Calculated properties

Calculations on the reaction O-Zr(C5H5)(NMe2)2* + H2O2 → O-Zr(C5H5)(NMe2)(OOH)* + HNMe2 (co-reactant's ligand exchange; following O-H* + ZrCp(NMe2)3 → O-Zr(C5H5)(NMe2)2* + HNMe2; the grafted Zr is bonded to one O of the surface) on α-cristobalite SiO2(101) with 4.9 single silanols per nm² (1.63 nm² cell) with r2SCAN+rVV10 (remark: not checked against measurements) yield a reactant Ead (negative for exothermic adsorption) of -0.54 eV, a ΔE_rxn (separated reactants → separated products) of -0.71 eV, a ΔE from infinitely separated reactants to infinitely separated products for the best of the sites tested of -1.00 eV, a ΔE (separated reactants → adsorbed products, before desorption) of -1.42 eV and a desorption energy of the gas-phase product of 0.71 eV.